Simulation summary

Ba<sub>7</sub>HfIn<sub>4</sub>O<sub>24</sub>Ta<sub>4</sub> in R3m, #160
functional: r2SCAN
density: 7.90 g/cm³
energy above competing phases: 25 meV/atom
cohesive energy: 6.25 eV/atom

Pd3Au2Hg2Cd4 in Cmmm
functional: PBEsol
density: 13.15 g/cm³
states at Fermi level: 0.34 per eV per atom

RbLi2Sc3O6 in P63/mmc
functional: r2SCAN+rVV10
density: 3.99 g/cm³
energy above competing phases: 42 meV/atom
cohesive energy: 5.97 eV/atom

Al<sub>2</sub>PbS<sub>3</sub> in P-3m1, #164
functional: r2SCAN
density: 4.36 g/cm³
cohesive energy: 4.15 eV/atom
states at Fermi level: 0.15 per eV per atom